DFT results

According to optB88-vdW, TiSn2S3Se3 in P3m1 has a lowest q = 0 optical phonon frequency ν_opt (minus sign if imaginary) of -30.71 cm-1.